DFT results

Fm-3m Pd(110) on Ia-3 Gd2O3(110) / r2SCAN+rVV10 with HSE06 band edges (remark: this method failed a lab check: a barrier's change between two metals on one substrate; 4f levels left out) / Schottky barrier height for electrons: 2.49 eV / Schottky barrier height for holes: 2.90 eV
Fd-3m MgIn2S4(100) on I4/mmm K2HgO2(001) / r2SCAN+rVV10 with HSE06 band edges / E$_v$(film) - E$_v$(substrate): -1.91 eV / E$_c$(film) - E$_c$(substrate): -2.47 eV
Pm-3m CoGa(110) on I4mm BaSrTi2O6(100) [perovskite (110)] / r2SCAN+rVV10 (remark: this method failed a lab check: work of separation) / ideal work of separation: 1.05 J/m^2
Pbca PdSe$_2$(001)/Fm-3m GeTe(100) interface / r2SCAN+rVV10 with HSE06 band edges / E$_v$(film) - E$_v$(substrate): -0.405 eV
Fm-3m CaTe(100) on Fm-3m BaTe(100) / r2SCAN+rVV10 with HSE06 band edges / E$_v$(film) - E$_v$(substrate): 0.161 eV / E$_c$(film) - E$_c$(substrate): 0.141 eV
Fm-3m Li2O(111) on R-3m B6O(0001) / r2SCAN+rVV10 / ideal work of separation: 0.489 J/m^2 / minimum interfacial distance: 2.39 angstrom / interfacial dipole shift: -1.62 eV
P4$_2$/mmc PtS(001)/Fm-3m MgO(100) interface / r2SCAN+rVV10 with HSE06 band edges / E$_v$(film) - E$_v$(substrate): 0.169 eV / E$_c$(film) - E$_c$(substrate): -4.96 eV
TaC in contact with InGaP$_2$(001) / r2SCAN with HSE06 band edges (remark: this method failed a lab check: a barrier's change between two contacts on one III–V crystal; this method failed a lab check: a barrier's change between two nitrides or other such compounds on Si or Ge) / Schottky barrier height for electrons: 0.691 eV / Schottky barrier height for holes: 1.04 eV
P6$_3$mc Ru$_7$B$_3$(10-10) on top of P-3m1 AgScSe$_2$(10-12) / r2SCAN+rVV10 / minimum interfacial distance: 2.21 angstrom / interfacial dipole shift: 0.0651 eV
P4$_2$/nmc ZrO$_2$(001)/Pbca HfO$_2$(010) interface / r2SCAN+rVV10 with HSE06 band edges / E$_v$(film) - E$_v$(substrate): -0.211 eV / E$_c$(film) - E$_c$(substrate): -0.528 eV
Pnma CaZrO$_3$(010) on top of Fm-3m GeTe(110) / r2SCAN+rVV10 / ideal work of separation: 0.680 J/m^2 / minimum interfacial distance: 1.88 angstrom / interfacial dipole shift: -1.23 eV
Pa-3 RuTe$_2$(100)/Pm-3m SrTiO$_3$(100) interface / r2SCAN+rVV10 with HSE06 band edges / E$_v$(film) - E$_v$(substrate): 1.40 eV / E$_c$(film) - E$_c$(substrate): -1.24 eV